Computed values

At the AM05 level, AuGaSeTe in #160 (+1% biaxial strain in the (0001) plane, other dimensions held) shows a D(E) averaged from about 0.2 eV below to about 0.2 eV above EF of 0.179 states/eV per atom, an average Fermi velocity of 3.301 10⁵ m/s, a strain energy of 2.356 meV/atom and a ⟨σ∥⟩ (tension positive) of 1.305 GPa. According to PBE, silver tin antimonide (Ag6SnSb) in #25 (+2% biaxial strain in the (001) plane) has a D(E) averaged from about 0.2 eV below to about 0.2 eV above EF of 0.266 states/eV per atom and a ⟨σ∥⟩ (tension positive) of 1.678 GPa. At the LDA level, MgAuGa in P-62m (-1% biaxial strain in the (11-20) plane) shows a D(E) averaged from about 0.2 eV below to about 0.2 eV above EF of 0.283 states/eV per atom. At the PBEsol level, SrCuOS in #47 (remark: doubtful) shows a D(E) averaged from about 0.2 eV below to about 0.2 eV above EF of 0.332 states/eV per atom. According to PBEsol, W2O3S3 in Cmmm (remark: doubtful: the average over energy may be far from the value at the Fermi level itself, and can even change the other way) has a D(E) averaged from about 0.2 eV below to about 0.2 eV above EF of 0.290 states/eV per atom. At the vdW-DF-cx level, In3GaSb3As in #38 (remark: doubtful) shows a D(E) averaged from about 0.2 eV below to about 0.2 eV above EF of 0.079 states/eV per atom. At the WC level, simple cubic antimony (remark: doubtful) shows a D(E) averaged from about 0.2 eV below to about 0.2 eV above EF of 0.510 states/eV per atom. According to LDA (VWN)+SOC, manganese platinum nickel nitride (Mn6PtNiN2) in #123 has a D(E) averaged from about 0.2 eV below to about 0.2 eV above EF of 1.168 states/eV per atom. At the r2SCAN level, thorium ruthenium germanide (ThRu2Ge2) in #139 (+0.8% uniaxial strain along [110]) shows a D(E) averaged from about 0.2 eV below to about 0.2 eV above EF of 0.435 states/eV per atom, a strain energy of 0.893 meV/atom and a σ (uniaxial, tension positive) of 2.009 GPa. According to PBE, Ir6GeSi2 in #174 has a D(E) averaged from about 0.2 eV below to about 0.2 eV above EF of 1.010 states/eV per atom. According to LDA, PbCdSeTe in #160 (on the lattice of HgCdSeTe) has a D(E) averaged from about 0.2 eV below to about 0.2 eV above EF of 0.103 states/eV per atom. According to PBEsol, cubic europium titanate (-1.2% biaxial strain in the (110) plane) (remark: doubtful) has a D(E) averaged from about 0.2 eV below to about 0.2 eV above EF of 0.731 states/eV per atom and a spin polarization ratio near the Fermi energy of 74.01 %. According to LAK, intermetallic CdAg in #221 has a D(E) averaged from about 0.2 eV below to about 0.2 eV above EF of 0.266 states/eV per atom. According to PBEsol, Se (selenium) in #12 (remark: doubtful: the k-mesh, or the interpolation on it, may be too coarse) has a D(E) averaged from about 0.2 eV below to about 0.2 eV above EF of 0.152 states/eV per atom and an average Fermi velocity of 6.014 10⁵ m/s. According to LDA, intermetallic TiMo7 in #12 (-1% uniaxial strain along [001]) has a D(E) averaged from about 0.2 eV below to about 0.2 eV above EF of 0.497 states/eV per atom and a σ (uniaxial, tension positive) of -2.754 GPa. According to LDA, Ga4Sb3P in P-43m has a D(E) averaged from about 0.2 eV below to about 0.2 eV above EF of 0.019 states/eV per atom, an isotropic shear modulus μ (Hill approximation) of 37.31 GPa, a Hill-averaged Young's modulus of 93.16 GPa, a C11 of 97.53 GPa, a C12 of 43.80 GPa and a C44 of 46.50 GPa. According to revTPSS, lutetium indium germanide (LuIn2Ge) in #123 has a D(E) averaged from about 0.2 eV below to about 0.2 eV above EF of 0.375 states/eV per atom and an average Fermi velocity of 7.572 10⁵ m/s. At the rVV10 level, Sn2CS2 in #139 shows a D(E) averaged from about 0.2 eV below to about 0.2 eV above EF of 0.291 states/eV per atom. At the PBE level, Hf4ZrC5 in R-3m (-1.5% biaxial strain in the (0001) plane) shows a D(E) averaged from about 0.2 eV below to about 0.2 eV above EF of 0.141 states/eV per atom. According to PBEsol, NbH (niobium monohydride) in #139 (+0.75% biaxial strain in the (001) plane) has a D(E) averaged from about 0.2 eV below to about 0.2 eV above EF of 0.509 states/eV per atom, an average Fermi velocity of 4.988 10⁵ m/s, a strain energy of 0.596 meV/atom and a ⟨σ∥⟩ (tension positive) of 1.885 GPa. According to WC, AgBiSe2 (silver bismuth selenide) in #123 has a D(E) averaged from about 0.2 eV below to about 0.2 eV above EF of 0.261 states/eV per atom. At the PBE level, intermetallic PtFe in #166 shows a D(E) averaged from about 0.2 eV below to about 0.2 eV above EF of 0.740 states/eV per atom, an average Fermi velocity of 4.546 10⁵ m/s, a spin polarization ratio near the Fermi energy of -51.14 % and a largest local spin magnetic moment μ_spin of 2.903 Bohr magnetons. In experiments on PtFe (chemically ordered), the ordered moment is 2.8 μB (for Fe, neutron diffraction). According to r²SCAN+rVV10, SbBN2 in #187 (on the lattice of AlBN2) has a D(E) averaged from about 0.2 eV below to about 0.2 eV above EF of 0.221 states/eV per atom. At the vdW-DF-cx level, CdI2-type platinum diselenide shows a D(E) averaged from about 0.2 eV below to about 0.2 eV above EF of 0.232 states/eV per atom, an average Fermi velocity of 4.112 10⁵ m/s, an isotropic shear modulus μ (Hill approximation) of 32.70 GPa, a Hill-averaged Young's modulus of 83.03 GPa, a C11 of 168.6 GPa and a C12 of 60.70 GPa.